amorphous InGaZnO₄ generated with a cooling rate of 3 K/ps, O atom (bonded to 1 In and 2 Ga; 3.59 Å from the defect) at interstitial H (charge -1; as a hydroxyl; nearest metals Zn at 2.3 Å, Ga at 2.3 Å, In at 2.5 Å, Ga at 2.8 Å and In at 2.8 Å) / LAK on r2SCAN geometries (remark: such values missed their lab check; a learned potential made the glass; it may ionize in a larger cell; metals trap two of the electrons, and in HSE06 such forms are almost never as stable as charge +1) / quadrupole coupling C_Q of ¹⁷O 5.86 MHz